When Pb on Si's site in zinc-blende GeSi (F-43m) (ordered model, neutral) is calculated with HSE06, the isotropic on-site force constant of Pb is 11.7 eV/Å².

When a lead-on-magnesium substitution (Pb_Mg) in MgO (#225) (zero net charge) is calculated with r2SCAN, the isotropic on-site force constant of Pb is 16.5 eV/Å².